Stillinger-Weber (force field) run on ordered Cd0.4Hg0.4Zn0.2S0.2Te0.8 in Cm, no. 8 finished: transverse acoustic velocity v_T in polycrystalline form = 1.661 km/s, Debye temperature from elastic constants = 177.3 K